Computed values

crystal  space group  system  functional  result
monoclinic HfAuNaO3  C2/c  -  r2SCAN  net moment 0.00 μB per atom
tetragonal BiTl9Te6  I4/m  -  r2SCAN+rVV10  energy of formation -0.36 eV per atom
rhombohedral InScO3  R-3  -  r2SCAN  shear modulus 77 GPa; Young's modulus 204 GPa
BaCrS3  Immm  -  r2SCAN  volume 26.0 Å³ per atom
BeScON  Pca21  -  r2SCAN  net moment 0.00 μB per atom
MnFe2Pd  P4/mmm  compare: mixture  BEEF-vdW  formation energy in BEEF-vdW -0.018 eV per atom; spread of the formation energy over BEEF-vdW's ensemble 0.103 eV per atom; spread of the energy above the mixture of its competing phases 23 meV per atom; share of the ensemble in which it lies below the mixture of its competing phases 0.00 %
YNi2F7  P212121  -  r2SCAN+U  energy of formation -3.09 eV per atom
WRh3As5  C2/m  -  r2SCAN+rVV10  energy of formation -0.41 eV per atom